Calculated properties

AlN, Al on the N site (Al_N), spin-polarized, total moment 1 μB at charge state +3 and 0 μB at charge state +2, not the lowest-energy structure but a metastable one at charge state +2
functional: HISS
remark: one charge is never the lowest (negative U); such values missed their lab check
vertical emission energy for radiative capture of an electron by the defect in charge state +3: 2.68 eV
vertical absorption energy for exciting an electron from the defect at charge +2 to the conduction band: 4.49 eV
vertical emission energy for recombination of a valence band hole with the defect in charge state +2: 2.13 eV
vertical photoionization energy for hole emission from charge state +3: 3.94 eV

ordered Hf₀.₅Zr₀.₅O₂ [Pc, #7], Ta-on-Hf substitution neighboring a H interstitial defect (Ta_Hf–Hᵢ), μ_tot(q = +2) = 0 μB, μ_tot(q = +1) = 1 μB
functional: hybrid DFT (HSE06)
remark: one charge is never the lowest (negative U); the pair isn't bound at some charges; such energies were too low in their lab check
vertical emission energy for radiative capture of an electron by the defect in charge state +2: 0.30 eV
vertical absorption energy for exciting an electron from the defect at charge +1 to the conduction band: 2.10 eV

monoclinic HfO₂, Sn-on-Hf substitution neighboring a H interstitial defect (Sn_Hf–Hᵢ), μ_tot(q = -2) = 1 μB, μ_tot(q = -3) = 0 μB
functional: DD-r2SCAN
remark: one charge is never the lowest (negative U); the pair isn't bound at some charges; the host also self-traps holes; such values missed their lab check
vertical emission energy for recombination of a valence band hole with the defect in charge state -3: 3.61 eV
vertical photoionization energy for hole emission from charge state -2: 6.15 eV

anatase (TiO₂), N-on-O substitution (N_O), spin-polarized, total moment 1 μB at charge state +4 and 2 μB at charge state +3, not the lowest-energy structure but a metastable one at charge state +4
functional: HISS
remark: it has rearranged away from the named sites; one charge is never the lowest (negative U); the host also self-traps holes; such values missed their lab check
vertical emission energy for recombination of a valence band hole with the defect in charge state +3: 0.16 eV

InP, Pt-on-In substitution (Pt_In), μ_tot(q = +1) = 2 μB, μ_tot(q = 0) = 3 μB
functional: DD-r2SCAN
remark: the spin is unsure; such values missed their lab check
vertical emission energy for radiative capture of an electron by the defect in charge state +1: 1.01 eV
vertical absorption energy for exciting an electron from the defect at charge 0 to the conduction band: 1.26 eV
vertical emission energy for recombination of a valence band hole with the defect in charge state 0: 0.22 eV
vertical photoionization energy for hole emission from charge state +1: 0.47 eV

β-Si3N4 [P63/m], interstitial O next to interstitial O, net spin 0 μB at charge 0 and 1 μB at charge -1, in a metastable form at charge 0
functional: DD-r2SCAN
remark: such values missed their lab check
vertical emission energy for radiative capture of an electron by the defect in charge state 0: 3.57 eV
vertical absorption energy for exciting an electron from the defect at charge -1 to the conduction band: 6.09 eV
vertical emission energy for recombination of a valence band hole with the defect in charge state -1: 0.86 eV
vertical photoionization energy for hole emission from charge state 0: 3.38 eV

sapphire (Al₂O₃), N-on-O substitution (N_O), μ_tot(q = +2) = 1 μB, μ_tot(q = +1) = 0 μB
functional: DFT (r2SCAN)
remark: the spin is unsure; such energies were too low in their lab check
vertical emission energy for radiative capture of an electron by the defect in charge state +2: 5.06 eV
vertical photoionization energy for hole emission from charge state +2: 2.09 eV

C [Fd-3m, #227], As-vacancy complex (As_C–v_C), μ_tot(q = +1) = 2 μB, μ_tot(q = 0) = 1 μB
functional: hybrid DFT (HSE06)
remark: such energies were too low in their lab check
vertical emission energy for radiative capture of an electron by the defect in charge state +1: 4.64 eV
vertical absorption energy for exciting an electron from the defect at charge 0 to the conduction band: 4.81 eV
vertical emission energy for recombination of a valence band hole with the defect in charge state 0: 0.48 eV
vertical photoionization energy for hole emission from charge state +1: 0.65 eV